When substitutional Bi on the Al site in wurtzite aluminum nitride (P6₃mc) (electrically neutral) is calculated with PBEsol (partly with r2SCAN force constants) + T-matrix (remark: not checked against measurements), the f_res,min from the phonon scattering phase shifts, sharp or broad resonance is 2.2 THz. When an aluminum dopant on a germanium site (Al(Ge)) in rutile GeO2 (net charge -1 e) is calculated with HSE06 (partly with r2SCAN force constants) + T-matrix (remark: not checked against measurements; the defect's scattering is probably a little low; a charged defect's resonance can depend on the cell's size), the f_res,min from the phonon scattering phase shifts, sharp or broad resonance is 6.5 THz.